First-principles data

* Hf2ZrC2N (P3m1), Nb substituting for Hf (next to 3 C and 3 N), 1 in 8: r2SCAN a 3.264 Å, unit-cell parameter c 7.993 Å, average distance from the dopant site to its 6 nearest neighbors 2.274 Å, relative variation of the volume per atom -0.797 %